DFT results

Formula  Space group  Functional  E_f [eV atom⁻¹]
MgCd3Hg2Se6  P3m1  LDA  -0.5